DFT results

At the HISS level, the (110) surface of MoPt2Cu (P4/mmm) (7.8 Å film) shows a WF of 4.88 eV.
According to HISS, a (100)-oriented film of W2RuNi (film thickness ca. 8 Å, Miller indices {110} referred to the underlying tetragonal lattice) has a WF of 4.61 eV.
According to LDA, FePt4Pd(110) surface (P4/mmm) (t_film = 7.7 Å) has a WF of 5.66 eV.
At the r2SCAN level, La2C2O(010) surface (C2/c) (t_film = 4.3 Å) shows a WF of 1.68 eV.
At the vdW-DF3-opt2 level, Si4C(11-20) surface (R-3m) (t_film = 7.0 Å) shows a WF of 4.69 eV.
According to r2SCAN, V4AgGaC2(11-20) surface (P-6m2) (t_film = 7.2 Å) has a WF of 3.76 eV.
According to SCAN+rVV10, Mo3InS3(0001) surface (P63/m) (t_film = 4.4 Å) has a WF of 4.61 eV.
According to r2SCAN+rVV10, MgZrCo2(110) surface (Fm-3m) (t_film = 4.3 Å) has a WF of 3.85 eV.
According to HSE06, Ca2Pd2Bi(100) surface (P4/mbm) (t_film = 7.8 Å) (remark: doubtful) has a WF of 2.84 eV.
According to HSE06, Co2Pt2Ni5(100) surface (C2/m) (t_film = 10.2 Å) has a WF of 4.29 eV.
At the HSE06 level, Ir6NiGa5(001) surface (Immm) (t_film = 12.7 Å) (remark: doubtful) shows a WF of 5.05 eV.
At the r2SCAN level, Mg3Sc4Al(110) surface (P4/mmm) (t_film = 12.3 Å) shows a WF of 3.91 eV.
At the HSE06 level, HfNb6Mo2(001) surface (C2/m) (t_film = 9.3 Å) shows a WF of 3.54 eV.
When Fe (β, Im-3m) is measured, the work function is 4.62 eV (flagged relatively uncertain, photoemission). According to HSE06, Fe(0001) surface (R-3m) (t_film = 7.7 Å) (remark: doubtful) has a WF of 4.94 eV.
As measured, ZrN (Fm-3m) has a work function of 3.9 eV. According to PBEsol, rock-salt ZrN(001) surface (t_film = 9.1 Å) has a WF of 2.22 eV.
According to PBEsol, a (100) film of Hf2Si (about 10 Å thick, with Ti for the outermost Hf) has a WF of 3.19 eV.
According to PBEsol, Ti5Ta(10-10) surface (P-62m) (t_film = 13.0 Å) has a WF of 3.29 eV.
According to HISS, the (0001) surface of IrZn2Ge (P63/mmc) (16.4 Å film) has a WF of 3.87 eV.
According to PBEsol, Mo3IrPt2(001) surface (P2/m) (t_film = 13.3 Å) has a WF of 5.17 eV.
According to r2SCAN+SOC, HfCuGe2(100) surface (P4/nmm) (t_film = 7.5 Å) has a WF of 4.47 eV.
According to HSE06, marcasite-type NiSe2(100) surface (t_film = 12.1 Å) has a WF of 5.11 eV.
At the r2SCAN level, Pt4Ni(110) surface (I4/m) (t_film = 12.9 Å) shows a WF of 5.32 eV.
At the PBEsol level, NbPt2(110) surface (I4/mmm) (t_film = 11.9 Å) shows a WF of 4.92 eV.
According to HSE06, a (010) film of Hf3Pt2PdZnIn2 (about 13 Å thick ({10-10} on the underlying hexagonal axes), with Al for the outermost In) has a WF of 4.20 eV.